When a neutral Pt vacancy (site 1 of 3) in Pt5Cu (space group Cmmm) (36-atom cell) is calculated with r²SCAN, the mean radial shift ⟨Δr⟩ of the defect's first neighbours (negative if inward) is -0.059 angstrom and the maximum host-atom displacement is 0.067 angstrom.